We ran PET-OMat-S (machine-learned potential) on the (100) surface plane of Pd3Se (Cmcm, No. 63) (film 3.8 angstroms in thickness) and found that its surface energy per unit area is 1.19 J/m2.

When a neutral Ag-on-In antisite (4-fold site) in Sr2Ag4In3Al (P-4m2) (30-atom cell) is calculated with optB88-vdW, the average DOS within approximately ±0.4 eV of the Fermi level is 0.496 states/eV per atom.

We ran HSE06 on ordered Mg0.5Zn0.5Se (Pmc2_1, No. 26) and found that its cell volume per atom is 24.8 Å³/atom.

We ran r2SCAN on the (100) surface plane of Ba8La (I4/mmm, No. 139) (film 12.6 angstroms in thickness) and found that its surface energy per unit area is 0.40 J/m2.

When the (11-20) surface plane of FeCoPt (P-6m2, No. 187) (film 4.1 angstroms in thickness) is calculated with AM05, the average DOS within approximately ±0.2 eV of the Fermi level is 0.966 states/eV per atom, the spin polarization near the Fermi level is -68.30 % and the highest spin moment of any atom is 3.055 μB.

When Fe substituting for Sn in chalcopyrite ZnSnAs2 (I-42d) (1 in 10) is calculated with optB88-vdW, the net magnetic moment of the simulation cell (spin only) is 4.002 μB and the highest spin moment of any atom is 3.041 μB.

When Al4B4P2Sb5As (P1, No. 1) is calculated with PBEsol (remark: doubtful: it relaxed to a cell whose proportions differ from the given one's by over 8%), the cell volume per atom is 20.2 Å³/atom.

When the (110) surface of RuPdAs (F-43m) (6.1 Å film) is calculated with r2SCAN+SOC, the work function is 4.84 eV.

We ran HSEsol on Ca3NTe (Pm-3m, No. 221) and found that its average DOS within approximately ±0.4 eV of the Fermi level is 0.279 states/eV per atom.

We ran PBEsol on Na2Pb2S3 (C2/m, No. 12) and found that its electron band mass is 0.49 m_0.

We ran HSE06 on the (010) surface of Sc3P (Pnma) (4.1 Å film) and found that its theoretical E_gap is 0.00 eV.

We ran r2SCAN+rVV10 on the (11-20) surface of Ti3NiS6 (R-3) (5.8 Å film) (remark: doubtful: the gap is so narrow that the bands may be crossed or inverted) and found that its theoretical smallest direct gap is 0.171 eV.

We ran r2SCAN on a tin substitutional on phosphorus (SnP) in K2BaMgP2O8 (P-3m1, No. 164) (1-in-6 replacement) and found that its a is 5.529 Å, its lattice parameter c is 7.267 Å, its average distance from the dopant site to its 4 nearest neighbors is 1.937 Å and its ΔV/V (per-atom volumes) is 4.506 %.

We ran r2SCAN on the (11-20) surface of LuCuSi (P63/mmc) (8.1 Å film) (remark: doubtful) and found that its average DOS within approximately ±0.2 eV of the Fermi level is 0.305 states/eV per atom.

When a calcium substitutional on magnesium (CaMg) in MgTiZn6 (P4/mmm, No. 123) (1-in-4 replacement) is calculated with HSE06, the substitution energy is 0.52 eV.

When a neutral I-on-Bi antisite in YbBi2O4I (P4/mmm) (32-atom cell) is calculated with PBEsol, the average DOS within approximately ±0.4 eV of the Fermi level is 2.249 states/eV per atom.

We ran optB86b-vdW+SOC on full-Heusler FeCo2Ga and found that its average DOS within approximately ±0.4 eV of the Fermi level is 0.549 states/eV per atom, its highest spin moment of any atom is 2.716 μB and its maximum on-site orbital magnetic moment (absolute value) is 0.053 μB.

We ran HSE06 on Sc2HfB6 (P6/mmm, No. 191) (remark: doubtful: it includes the strain energy of another functional's geometry) and found that its ΔE_f is -0.98 eV/atom.

When SrGa2Se2Te2 (Cccm) is calculated with r2SCAN, the theoretical largest spacing between adjacent energy levels near the Fermi level is 1.367 eV and the theoretical HOMO-LUMO energy gap ΔE_HL is 1.367 eV.

When ordered Mg0.8Zn0.2Cu (P4/mmm, No. 123) is calculated with r2SCAN, the ΔE_f is -0.07 eV/atom.

We ran PET-MAD-S 1.6 (machine-learned potential) on a cadmium substitutional on tin (CdSn) in Ti5Sn3 (P6_3/mcm, No. 193) (1-in-12 replacement) and found that its substitution energy is 1.62 eV.

When a neutral oxygen vacancy (VO) (site 2 of 4) in LiFeSiO4 (Pc, No. 7) (28-atom host supercell) is calculated with HISS, the theoretical HOMO-LUMO energy gap ΔE_HL is 2.680 eV, the net magnetic moment of the simulation cell (spin only) is 20 μB and the highest spin moment of any atom is 4.085 μB.

We ran HSE03 on neutral hydrogen in an interstitial position (H_{i}) in Sc7Hf2 (P-31m, No. 162) (27-atom host supercell) and found that its average DOS within approximately ±0.4 eV of the Fermi level is 1.203 states/eV per atom.

We ran r2SCAN on the (001) surface plane of Sr8N4O (F-43m, No. 216) (film 5.4 angstroms in thickness) and found that its theoretical E_gap is 0.00 eV.